Simulation summary

Y2AgTe [Cmcm, no. 63] | r²SCAN+rVV10 | Bader volume averaged over Y sites: 17.6 Å3 | Bader volume averaged over Ag sites: 33.1 Å3 | Bader volume averaged over Te sites: 39.0 Å3
Li5In4 [P-3m1, no. 164] | r²SCAN | Bader volume averaged over Li sites: 4.1 Å3 | Bader volume averaged over In sites: 38.3 Å3
Cr3Ni12Cu [P4/mmm, no. 123] | r²SCAN | Bader volume averaged over Cr sites: 9.7 Å3 | Bader volume averaged over Ni sites: 11.2 Å3 | Bader volume averaged over Cu sites: 10.6 Å3
K3Fe2Cl8 [P-1, no. 2] | r²SCAN+U+rVV10 | Bader volume averaged over K sites: 22.1 Å3 | Bader volume averaged over Fe sites: 12.0 Å3 | Bader volume averaged over Cl sites: 34.2 Å3
La2Pd4ZnSn3 [P-4m2, no. 115] | r²SCAN | Bader volume averaged over La sites: 23.4 Å3 | Bader volume averaged over Pd sites: 22.6 Å3 | Bader volume averaged over Zn sites: 16.2 Å3 | Bader volume averaged over Sn sites: 22.3 Å3
Ba2AgAuZn [P2_1/m, no. 11] | r²SCAN | Bader volume averaged over Ba sites: 33.3 Å3 | Bader volume averaged over Ag sites: 38.1 Å3 | Bader volume averaged over Au sites: 32.8 Å3 | Bader volume averaged over Zn sites: 21.6 Å3
Na3Ga(HPO4)(PO4)(OH) [C2/m] | r²SCAN | Bader volume averaged over Na sites: 8.5 Å3 | Bader volume averaged over Ga sites: 6.8 Å3 | Bader volume averaged over H sites: 2.1 Å3 | Bader volume averaged over P sites: 2.9 Å3 | Bader volume averaged over O sites: 16.4 Å3
Ti2Ni2Pd2InAl [P-4m2, no. 115] | r²SCAN | Bader volume averaged over Ti sites: 10.0 Å3 | Bader volume averaged over Ni sites: 15.7 Å3 | Bader volume averaged over Pd sites: 20.2 Å3 | Bader volume averaged over In sites: 17.0 Å3 | Bader volume averaged over Al sites: 7.3 Å3
Sr2TbCu2GaO7 [Ima2] | r²SCAN+U | Bader volume averaged over Sr sites: 16.4 Å3 | Bader volume averaged over Tb sites: 13.1 Å3 | Bader volume averaged over Cu sites: 9.7 Å3 | Bader volume averaged over Ga sites: 9.6 Å3 | Bader volume averaged over O sites: 13.4 Å3
RhPTe [P213] | r²SCAN | Bader volume averaged over Rh sites: 16.4 Å3 | Bader volume averaged over P sites: 17.0 Å3 | Bader volume averaged over Te sites: 22.4 Å3
HfZr4Co5 [P4/mmm, no. 123] | r²SCAN | Bader volume averaged over Hf sites: 14.3 Å3 | Bader volume averaged over Zr sites: 14.4 Å3 | Bader volume averaged over Co sites: 18.4 Å3
Pd8Ga2P [P4/mmm] | r²SCAN | Bader volume averaged over Pd sites: 15.7 Å3 | Bader volume averaged over Ga sites: 12.1 Å3 | Bader volume averaged over P sites: 12.2 Å3
Ti4GaGeN2 [P-6m2, no. 187] | r²SCAN | Bader volume averaged over Ti sites: 9.6 Å3 | Bader volume averaged over Ga sites: 20.9 Å3 | Bader volume averaged over Ge sites: 20.5 Å3 | Bader volume averaged over N sites: 11.4 Å3
W2MoTe4Se2 [P-6m2, no. 187] | r²SCAN+rVV10 | Bader volume averaged over W sites: 16.4 Å3 | Bader volume averaged over Mo sites: 14.7 Å3 | Bader volume averaged over Te sites: 30.8 Å3 | Bader volume averaged over Se sites: 25.7 Å3
BaPt2S3 [P41212] | r²SCAN | Bader volume averaged over Ba sites: 26.7 Å3 | Bader volume averaged over Pt sites: 21.5 Å3 | Bader volume averaged over S sites: 22.2 Å3
TiTaNbRh [P4mm, no. 99] | r²SCAN | Bader volume averaged over Ti sites: 11.0 Å3 | Bader volume averaged over Ta sites: 16.3 Å3 | Bader volume averaged over Nb sites: 18.1 Å3 | Bader volume averaged over Rh sites: 20.4 Å3
Cu7Ag [Pmmm, no. 47] | r²SCAN | Bader volume averaged over Cu sites: 11.8 Å3 | Bader volume averaged over Ag sites: 15.2 Å3
PdAu6Sn [P-6m2] | r²SCAN | Bader volume averaged over Pd sites: 16.0 Å3 | Bader volume averaged over Au sites: 18.4 Å3 | Bader volume averaged over Sn sites: 16.1 Å3
CsCdAlSb2 [Cmme] | r²SCAN+rVV10 | Bader volume averaged over Cs sites: 41.2 Å3 | Bader volume averaged over Cd sites: 28.0 Å3 | Bader volume averaged over Al sites: 10.9 Å3 | Bader volume averaged over Sb sites: 48.7 Å3
TlAgHfS3 [P21/m] | r²SCAN | Bader volume averaged over Tl sites: 29.8 Å3 | Bader volume averaged over Ag sites: 17.8 Å3 | Bader volume averaged over Hf sites: 12.4 Å3 | Bader volume averaged over S sites: 26.6 Å3
Y2AgIn2 [P4/mbm, no. 127] | r²SCAN | Bader volume averaged over Y sites: 18.7 Å3 | Bader volume averaged over Ag sites: 29.2 Å3 | Bader volume averaged over In sites: 30.6 Å3
Mg2NiSn2 [C2/m] | r²SCAN | Bader volume averaged over Mg sites: 7.3 Å3 | Bader volume averaged over Ni sites: 22.2 Å3 | Bader volume averaged over Sn sites: 33.4 Å3
Y7O6F9 [C2] | r²SCAN | Bader volume averaged over Y sites: 12.2 Å3 | Bader volume averaged over O sites: 14.1 Å3 | Bader volume averaged over F sites: 13.3 Å3
TlReCl4 [P-1, no. 2] | r²SCAN+rVV10 | Bader volume averaged over Tl sites: 30.3 Å3 | Bader volume averaged over Re sites: 15.1 Å3 | Bader volume averaged over Cl sites: 27.6 Å3